Calculated properties

At the PBE level, a Mo-on-vanadium substitution in vanadium aluminum carbide MAX phase (P6_3/mmc, hexagonal) (1 in 16) shows an energy of substitution of 0.58 eV.